First-principles data

- stannite Cu$_2$MgSnS$_4$: strained cells' stresses (r2SCAN) P-wave modulus (AMSET input) 107 GPa